First-principles data

* Ti2W3C2N3 (space group P3m1), oxygen-for-carbon substitution (next to 6 W), site fraction 1/8: r2SCAN+rVV10 (remark: doubtful: it includes the strain energy of another functional's geometry) substitution energy E_sub 0.64 eV
* Mg2LaCo9 (space group R-3m), Fe substituting for Co (6-fold site), 11.1% Fe: DFT-PBEsol density of states within about 0.4 eV of the Fermi energy 1.173 states/eV per atom, spin polarization near the Fermi level -57.20 %, net μ_spin per cell 13.17 μB, largest on-site spin moment 2.303 μB